DFT results

* non-crystalline GeS<sub>2</sub>, reaction S-S + H2O → S-OH + H-S of one molecule with one S-S bond, at one 2.05 Å bond picked for a low product, with the attacked S bonded to 2 S, and the leaving S to 1 S and 1 Ge at an angle of 98° to the bond: r²SCAN on r²SCAN+rVV10 geometries (remark: not checked against measurements; a learned potential made the glass) insertion energy of the intact molecule from the gas phase to a site beside the bond in the empty glass -0.26 eV